{"compound": "InGaZnO4 (amorphous, low density, 4.75 g/cm³)", "system": "O atom (neighbours Ga at 1.84 Å (which has 4 O), Zn at 1.91 Å (4 O), In at 2.00 Å (5 O)), defect-free, quenched sample 7, 1 eV broadening, energy scale calibrated to ZnO's measured peak", "method": "r²SCAN with a full core hole", "remark": "not checked against measurements; a learned potential made the glass", "O K-edge absorption cross section at the 1st of 3 peaks [Mb]": 0.85, "O K-edge XAS peak cross-section (peak 2 of 3) [Mb]": 0.89, "maximum cross-section of the 3rd of 3 peaks in the O K-edge absorption spectrum [Mb]": 0.81}